Computed values

According to r²SCAN+SOC, a neutral v_Te center in Ti₃Te (space group Pm3̄n, No. 223) (32-atom host supercell) has a density of states within about 0.4 eV of the Fermi level of 1.308 states/eV per atom.

According to DFT-HSE06, an As_Si center in MgLaPdSi₂ (space group I4̄m2, No. 119) (sublattice concentration 1/10) has a density of states within about 0.4 eV of the Fermi level of 0.194 states/eV per atom.